Relaxed structures from a DFT study of the reaction SiH4(g) → SiH3* + H* (dissociative adsorption; SiH3 goes to the P atom and H to the In atom) at two bonded surface atoms (bare In and bare P) on clean InP(111)A-2×2

They can include metastable forms and reference structures, such as a clean host or a free molecule. Learned potentials proposed many of the starting structures, and made any amorphous part.

A slab (H13In45P48Si), relaxed in r2SCAN+rVV10 with the first 33 atoms held:
107
Lattice="14.4172 0 0 7.2086 12.4857 0 0 0 30" pbc="T T F"
H 7.209 0 6
H 3.604 2.081 6
H 10.813 2.081 6
H 14.417 4.162 6
H 3.604 6.243 6
H 10.813 6.243 6
H 7.209 8.324 6
H 10.813 10.405 6
H 18.022 10.405 6
P 0 0 7.43
P 7.209 0 7.43
P 3.604 2.081 7.43
P 10.813 2.081 7.43
P 7.209 4.162 7.43
P 14.417 4.162 7.43
P 3.604 6.243 7.43
P 10.813 6.243 7.43
P 7.209 8.324 7.43
P 14.417 8.324 7.43
P 10.813 10.405 7.43
P 18.022 10.405 7.43
In 2.403 0 8.28
In 9.611 0 8.28
In 6.007 2.081 8.28
In 13.216 2.081 8.28
In 2.403 4.162 8.28
In 9.611 4.162 8.28
In 6.007 6.243 8.28
In 13.216 6.243 8.28
In 9.611 8.324 8.28
In 16.82 8.324 8.28
In 6.007 10.405 8.28
In 13.216 10.405 8.28
P 2.459 0 10.836
P 9.608 0.001 10.8
P 5.975 2.034 10.835
P 13.186 2.132 10.835
P 9.668 4.162 10.835
P 16.818 4.164 10.798
P 13.183 6.194 10.836
P 5.978 6.295 10.836
P 9.608 8.327 10.799
P 16.875 8.324 10.836
P 20.392 10.357 10.835
P 13.185 10.456 10.835
In 12.035 0.002 11.632
In 1.189 2.062 11.633
In 8.396 2.101 11.631
In 4.826 4.164 11.631
In 8.398 6.226 11.632
In 15.604 6.262 11.633
In 12.034 8.326 11.632
In 8.395 10.425 11.633
In 15.605 10.386 11.633
In 4.804 0 11.815
In 12.013 4.162 11.815
In 4.804 8.323 11.815
P 12 0.001 14.186
P 8.414 2.071 14.186
P 15.622 2.092 14.189
P 4.79 4.163 14.186
P 15.621 6.234 14.188
P 8.416 6.254 14.186
P 11.999 8.325 14.187
P 8.413 10.395 14.188
P 15.623 10.415 14.188
P 4.805 0.001 14.339
P 12.012 4.161 14.339
P 4.805 8.324 14.34
In 14.414 0.001 15.006
In 7.207 4.163 14.998
In 14.413 8.325 15.005
In 7.251 0.002 15.136
In 10.788 2.043 15.139
In 3.581 2.119 15.135
In 14.457 4.162 15.136
In 17.996 6.206 15.133
In 10.791 6.28 15.138
In 7.252 8.323 15.138
In 10.789 10.369 15.133
In 17.999 10.442 15.133
P 14.412 0.003 17.609
P 7.199 4.166 17.592
P 14.411 8.327 17.606
P 7.506 0.001 17.721
P 10.656 1.822 17.718
P 3.45 2.343 17.721
P 14.713 4.163 17.722
P 17.862 5.985 17.72
P 10.66 6.512 17.717
P 7.505 8.323 17.724
P 10.656 10.146 17.719
P 17.867 10.667 17.719
In 2.579 0.002 17.786
In 5.913 1.926 17.786
In 13.117 2.24 17.789
In 9.786 4.169 17.815
In 13.121 6.087 17.787
In 5.908 6.402 17.787
In 16.996 8.327 17.786
In 20.33 10.249 17.786
In 13.119 10.563 17.785
H 9.488 4.219 20.33
H 8.098 2.245 20.491
Si 8.418 3.544 21.125
H 7.227 4.422 21.15
H 8.935 3.339 22.499

A slab (H13In45P48Si), relaxed in r2SCAN+rVV10 with the first 33 atoms held:
107
Lattice="14.4172 0 0 7.2086 12.4857 0 0 0 30" pbc="T T F"
H 7.209 0 6
H 3.604 2.081 6
H 10.813 2.081 6
H 14.417 4.162 6
H 3.604 6.243 6
H 10.813 6.243 6
H 7.209 8.324 6
H 10.813 10.405 6
H 18.022 10.405 6
P 0 0 7.43
P 7.209 0 7.43
P 3.604 2.081 7.43
P 10.813 2.081 7.43
P 7.209 4.162 7.43
P 14.417 4.162 7.43
P 3.604 6.243 7.43
P 10.813 6.243 7.43
P 7.209 8.324 7.43
P 14.417 8.324 7.43
P 10.813 10.405 7.43
P 18.022 10.405 7.43
In 2.403 0 8.28
In 9.611 0 8.28
In 6.007 2.081 8.28
In 13.216 2.081 8.28
In 2.403 4.162 8.28
In 9.611 4.162 8.28
In 6.007 6.243 8.28
In 13.216 6.243 8.28
In 9.611 8.324 8.28
In 16.82 8.324 8.28
In 6.007 10.405 8.28
In 13.216 10.405 8.28
P 2.46 0 10.836
P 9.609 0.001 10.8
P 5.974 2.033 10.835
P 13.187 2.132 10.835
P 9.668 4.162 10.835
P 16.819 4.164 10.799
P 13.185 6.195 10.835
P 5.978 6.294 10.836
P 9.609 8.326 10.8
P 16.876 8.324 10.836
P 20.394 10.355 10.834
P 13.185 10.455 10.836
In 12.036 0 11.628
In 1.191 2.062 11.633
In 8.395 2.102 11.629
In 4.827 4.164 11.633
In 8.399 6.225 11.633
In 15.606 6.263 11.634
In 12.035 8.325 11.635
In 8.397 10.425 11.632
In 15.605 10.385 11.634
In 4.805 -0.001 11.815
In 12.015 4.163 11.812
In 4.805 8.323 11.815
P 1.208 2.092 14.189
P 8.411 2.073 14.183
P 4.792 4.163 14.189
P 15.624 6.234 14.189
P 8.416 6.254 14.188
P 12 8.323 14.192
P 8.415 10.395 14.188
P 15.623 10.416 14.19
P 19.212 12.483 14.183
P 4.806 0 14.339
P 12.015 4.164 14.335
P 4.806 8.325 14.34
In 0 0.001 15.006
In 7.207 4.164 15.006
In 14.416 8.325 15.008
In 7.252 0.002 15.137
In 10.79 2.043 15.117
In 3.583 2.118 15.138
In 14.46 4.162 15.135
In 17.999 6.207 15.136
In 10.79 6.278 15.14
In 7.252 8.325 15.138
In 10.791 10.368 15.136
In 17.999 10.443 15.135
P 0 0.001 17.608
P 7.205 4.165 17.605
P 14.415 8.325 17.609
P 7.51 0.001 17.721
P 10.664 1.819 17.694
P 3.454 2.341 17.723
P 14.718 4.162 17.721
P 17.869 5.985 17.722
P 10.662 6.499 17.726
P 7.509 8.326 17.722
P 10.66 10.144 17.72
P 17.869 10.67 17.721
In 2.585 0 17.789
In 5.919 1.926 17.794
In 13.125 2.238 17.785
In 9.787 4.158 17.791
In 13.125 6.084 17.791
In 5.915 6.403 17.792
In 17 8.327 17.791
In 20.332 10.249 17.789
In 13.124 10.562 17.788
H 8.488 2.369 20.374
H 9.624 0.228 20.597
H 10.78 2.304 21.133
Si 9.48 1.589 21.157
H 9.013 1.509 22.566

A slab (H13In45P48Si), relaxed in r2SCAN+rVV10 with the first 33 atoms held:
107
Lattice="14.4172 0 0 7.2086 12.4857 0 0 0 30" pbc="T T F"
H 7.209 0 6
H 3.604 2.081 6
H 10.813 2.081 6
H 14.417 4.162 6
H 3.604 6.243 6
H 10.813 6.243 6
H 7.209 8.324 6
H 10.813 10.405 6
H 18.022 10.405 6
P 0 0 7.43
P 7.209 0 7.43
P 3.604 2.081 7.43
P 10.813 2.081 7.43
P 7.209 4.162 7.43
P 14.417 4.162 7.43
P 3.604 6.243 7.43
P 10.813 6.243 7.43
P 7.209 8.324 7.43
P 14.417 8.324 7.43
P 10.813 10.405 7.43
P 18.022 10.405 7.43
In 2.403 0 8.28
In 9.611 0 8.28
In 6.007 2.081 8.28
In 13.216 2.081 8.28
In 2.403 4.162 8.28
In 9.611 4.162 8.28
In 6.007 6.243 8.28
In 13.216 6.243 8.28
In 9.611 8.324 8.28
In 16.82 8.324 8.28
In 6.007 10.405 8.28
In 13.216 10.405 8.28
P 9.61 0 10.8
P 5.969 2.032 10.833
P 13.186 2.132 10.835
P 2.404 4.162 10.8
P 9.67 4.162 10.835
P 13.19 6.203 10.83
P 5.98 6.29 10.836
P 9.613 8.322 10.8
P 16.879 8.327 10.835
P 5.982 10.349 10.833
P 13.184 10.452 10.836
P 9.668 12.484 10.836
In 1.19 2.061 11.629
In 8.389 2.101 11.617
In 4.827 4.164 11.643
In 8.401 6.224 11.636
In 15.61 6.264 11.627
In 12.034 8.324 11.648
In 8.401 10.42 11.634
In 15.603 10.386 11.634
In 19.249 12.48 11.619
In 12.022 4.174 11.8
In 4.807 8.321 11.813
In 12.014 12.483 11.815
P 1.208 2.09 14.187
P 8.392 2.07 14.173
P 4.808 4.161 14.198
P 15.629 6.243 14.182
P 8.423 6.253 14.191
P 11.984 8.29 14.199
P 8.421 10.384 14.193
P 15.613 10.414 14.192
P 19.216 12.473 14.178
P 12.033 4.185 14.324
P 4.808 8.32 14.339
P 12.008 12.48 14.34
In 10.792 2.071 14.995
In 7.231 4.173 15.035
In 14.398 8.321 15.005
In 7.216 12.478 14.992
In 7.242 0.002 15.14
In 3.586 2.119 15.132
In 14.474 4.172 15.126
In 3.584 6.202 15.136
In 7.254 8.313 15.142
In 10.802 10.349 15.136
In 17.993 10.434 15.119
In 10.769 6.244 15.208
P 10.84 2.231 17.556
P 7.184 4.173 17.605
P 14.403 8.319 17.607
P 7.244 12.422 17.608
P 7.48 0.032 17.724
P 3.424 2.347 17.716
P 14.779 4.217 17.709
P 17.846 6.005 17.72
P 10.661 6.513 17.741
P 7.504 8.299 17.729
P 10.676 10.134 17.724
P 17.873 10.666 17.708
In 5.89 1.964 17.819
In 13.339 2.198 17.816
In 13.094 6.072 17.828
In 5.892 6.382 17.807
In 16.969 8.336 17.791
In 5.901 10.201 17.798
In 13.137 10.557 17.802
In 9.839 12.475 17.791
H 10.382 0.98 18.04
In 9.614 4.334 18.541
Si 9.562 3.882 21.081
H 8.8 2.641 21.395
H 10.944 3.688 21.606
H 8.946 4.99 21.863

A slab (H13In45P48Si), relaxed in r2SCAN+rVV10 with the first 33 atoms held:
107
Lattice="14.4172 0 0 7.2086 12.4857 0 0 0 30" pbc="T T F"
H 7.209 0 6
H 3.604 2.081 6
H 10.813 2.081 6
H 14.417 4.162 6
H 3.604 6.243 6
H 10.813 6.243 6
H 7.209 8.324 6
H 10.813 10.405 6
H 18.022 10.405 6
P 0 0 7.43
P 7.209 0 7.43
P 3.604 2.081 7.43
P 10.813 2.081 7.43
P 7.209 4.162 7.43
P 14.417 4.162 7.43
P 3.604 6.243 7.43
P 10.813 6.243 7.43
P 7.209 8.324 7.43
P 14.417 8.324 7.43
P 10.813 10.405 7.43
P 18.022 10.405 7.43
In 2.403 0 8.28
In 9.611 0 8.28
In 6.007 2.081 8.28
In 13.216 2.081 8.28
In 2.403 4.162 8.28
In 9.611 4.162 8.28
In 6.007 6.243 8.28
In 13.216 6.243 8.28
In 9.611 8.324 8.28
In 16.82 8.324 8.28
In 6.007 10.405 8.28
In 13.216 10.405 8.28
P 9.611 -0.001 10.8
P 5.97 2.032 10.833
P 13.186 2.131 10.835
P 2.403 4.162 10.8
P 9.67 4.161 10.835
P 13.19 6.202 10.83
P 5.98 6.29 10.836
P 9.613 8.322 10.799
P 16.88 8.327 10.835
P 5.982 10.349 10.833
P 13.184 10.452 10.836
P 9.668 12.483 10.836
In 1.19 2.06 11.629
In 8.39 2.1 11.618
In 4.827 4.163 11.642
In 8.402 6.223 11.637
In 15.61 6.264 11.628
In 12.034 8.323 11.647
In 8.401 10.42 11.635
In 15.604 10.385 11.633
In 19.249 12.479 11.622
In 12.021 4.173 11.802
In 4.808 8.32 11.814
In 12.014 12.483 11.814
P 1.209 2.089 14.187
P 8.391 2.068 14.174
P 4.806 4.161 14.196
P 15.629 6.241 14.182
P 8.424 6.252 14.191
P 11.985 8.291 14.198
P 8.419 10.383 14.193
P 15.614 10.412 14.191
P 19.214 12.475 14.181
P 12.033 4.185 14.326
P 4.808 8.32 14.339
P 12.008 12.479 14.339
In 10.789 2.073 15
In 7.23 4.172 15.031
In 14.398 8.319 15.005
In 7.215 12.477 14.994
In 3.587 2.119 15.133
In 14.475 4.17 15.127
In 3.584 6.202 15.138
In 7.252 8.311 15.142
In 10.801 10.349 15.136
In 17.994 10.434 15.121
In 14.449 12.483 15.139
In 10.77 6.245 15.208
P 10.837 2.238 17.564
P 7.186 4.168 17.6
P 14.404 8.317 17.608
P 7.243 12.419 17.609
P 7.479 0.027 17.723
P 3.426 2.347 17.717
P 14.781 4.212 17.71
P 17.845 6.005 17.722
P 10.667 6.518 17.74
P 7.505 8.294 17.73
P 10.673 10.133 17.724
P 17.876 10.666 17.709
In 5.892 1.961 17.816
In 13.338 2.196 17.817
In 13.099 6.07 17.828
In 5.894 6.374 17.81
In 16.97 8.337 17.791
In 5.903 10.195 17.798
In 13.134 10.555 17.801
In 9.838 12.475 17.79
H 10.375 0.989 18.051
In 9.617 4.343 18.543
Si 9.449 3.981 21.093
H 8.789 2.684 21.41
H 10.79 3.962 21.745
H 8.652 5.052 21.754
